crystal	space group	functional	result
cubic La6FeSn2	#225	r²SCAN	unscreened Drude plasma frequency ħω_p 2.95 eV; lowest plasmon energy ħω_pl 9.62 eV; solar absorptance of an opaque sample 45 %; visible light transmission (VLT) through a 10 nm film 22 %; mean imaginary dielectric constant ε₂ due to interband transitions at wavelengths of 800 to 2500 nm 34
monoclinic PaGeO4F	#12	r²SCAN	ΔEf -2.99 eV/atom
rhombohedral Ac2Ni2Br	#166	r2SCAN+rVV10	Ac 6d PDOS at EF (states/eV/Ac atom) 0.68; Ac 5f PDOS at EF (states/eV/Ac atom) 0.081; Ni 3d PDOS at EF (states/eV/Ni atom) 0.87; Br 4p PDOS at EF (states/eV/Br atom) 0.060
orthorhombic LaCuSi	#71	r²SCAN	La 5d PDOS at EF (states/eV/La atom) 0.58; La 4f PDOS at EF (states/eV/La atom) 0.041; Cu 3d PDOS at EF (states/eV/Cu atom) 0.063; Si 3p PDOS at EF (states/eV/Si atom) 0.15
orthorhombic Na2PuAgSb2	#26	r2SCAN+rVV10	ΔEf -0.59 eV/atom
trigonal Ti4Pt2Cu3	#164	r²SCAN	nearest-neighbour Cu–Cu distance 2.50 Å; nearest-neighbour Ti–Ti distance 2.50 Å; Ti–Pt nearest-neighbor distance 2.54 Å; Ti–Cu nearest-neighbor distance 2.70 Å
monoclinic In2P2O7	#14	r2SCAN shifted to the HSE06 gap	n(0) 1.76; electronic part of the relative permittivity (εel) 3.11; real refractive index (589 nm) 1.80; Δn(λ → ∞) 0.003; birefringence Δn at 589 nm 0.004; Abbe value 30
tetragonal Mn3Ni12Si	#123	r2SCAN with spin–orbit coupling	spin magnetization 1.15 T
triclinic C24H36N10Ni	#2	r2SCAN+rVV10	ΔEf -0.07 eV/atom
monoclinic CrNi6Rh2	#12	r²SCAN	unscreened plasma frequency 4.36 eV; root-mean-square Fermi velocity 2.65 ×10⁵ m/s; bulk resistivity × electron mean free path 7.96 ×10⁻¹⁶ Ω m²; minimum plasma energy ħω_p 3.94 eV; maximum Drude plasma frequency 4.65 eV; ρ × λ (best axis) 7.47 ×10⁻¹⁶ Ω m²
HfNb6Sn6	P6/mmm	r²SCAN	Fermi-level density of states g(EF) in the presence of SOC 0.38 per eV per atom
Pd2Ag5Au5	C2/m	HSE	computed band-gap energy 0.00 eV